Compound & Symmetry & Case & measured & Theory & Remark & Static dielectric constant \\
\hline
ordered AlP$_{0.5}$As$_{0.5}$ & P$\bar{4}$m2 & +2% uniaxial strain along [110] & - & DFT-PBEsol & doubtful & 11.1 \\
GeCO4 & F-43m & - & - & PBE+U & - & 7.4 \\
YSc$_2$InN$_4$ & I$\bar{4}$m2 & - & - & DFT-PBEsol & doubtful & 74.6 \\
t-HfO$_2$ & - & - & HfO2 (phase not stated): static permittivity = 24 & DFT (r2SCAN) & doubtful: two programs disagree under PBEsol & 120.5 \\
TiSiC$_2$ & R3m & -1% biaxial strain in the (0001) plane & - & DFT-PBEsol & - & 20.1 \\
TlCl & Fm$\bar{3}$m & +2.25% shear strain between [110] and [001] & unstrained TlCl (phase not stated): static permittivity = 31.9 (at 1 MHz) & DFT-PBE & doubtful & 24.4 \\
sodalite-type MgO & - & -2% biaxial strain in the (001) plane & unstrained MgO (Fm-3m): static permittivity = 9.8 (at 10 GHz) & DFT-PBE & - & 4.5 \\
w-AlN & - & - & static permittivity = 9 (wurtzite, at 1 MHz) & DFT-PBE & - & 8.8 \\
CLYC (Cs$_2$LiYCl$_6$) & - & +1% uniaxial strain along [110] & - & DFT (r2SCAN) & - & 9.8 \\
InGa3SeS3 & P3m1 & -3% uniaxial strain along [0001], other dimensions held & - & PBE+D3(BJ) & doubtful & 9.9 \\
B1 NaCl & - & +3% uniaxial strain along [111] & unstrained NaCl (rocksalt, Fm-3m): static permittivity = 5.9 (at 1 kHz) & PBE+D3 & - & 7.0 \\
rock-salt BaSe & Fm-3m & - & static permittivity = 10.7 & DFT-PBEsol & - & 13.7 \\